TaW4 (100) surface (#87), 17.8 Å thick by r²SCAN+SOC => DOS within ~0.2 eV of EF 0.542 states/eV per atom
CuClI (#2) by HISS => DOS within ~0.2 eV of EF 0.377 states/eV per atom
NiIn2 (010) surface (#70), 7.0 Å thick by HSE06 => DOS within ~0.2 eV of EF 0.414 states/eV per atom
CaIrGa3 (#107) by LDA => DOS within ~0.2 eV of EF 0.481 states/eV per atom
Sn4Bi2P (R-3m), (10-11) surface, 11.0 Å film by r2SCAN => DOS within ~0.2 eV of EF 0.413 states/eV per atom
NiGe (001) surface (#129), 4.8 Å thick by HSEsol+SOC (remark: doubtful) => DOS within ~0.2 eV of EF 0.202 states/eV per atom
hexagonal VSi2 (11-20) surface, 5.3 Å thick by HISS => DOS within ~0.2 eV of EF 0.271 states/eV per atom
Pt3TaTeSe7 (#6), two-dimensional crystal, 2-layer-thick film by rVV10 => DOS within ~0.2 eV of EF 0.415 states/eV per atom
Hf3Ru2Pd (P4/mmm), (101) surface, 12.1 Å film by BEEF-vdW => DOS within ~0.2 eV of EF 0.705 states/eV per atom
Ti4IrRh (101) surface (#123), 8.7 Å thick by r²SCAN+SOC => DOS within ~0.2 eV of EF 0.839 states/eV per atom
Mg4Ag3Sn (11-20) surface (#166), 11.8 Å thick by PBEsol => DOS within ~0.2 eV of EF 0.369 states/eV per atom
CrRu2 (P63/mmc), (10-10) surface, 3.6 Å film by LDA => DOS within ~0.2 eV of EF 1.236 states/eV per atom